Within HSE06 hybrid DFT, monoclinic N2NbTa in Pc (remark: doubtful: it includes the strain energy of another functional's geometry) is found to have an energy of mixing ΔE_mix (reference states: NbN and TaN, both in space group I41md) of -3.687 meV/atom.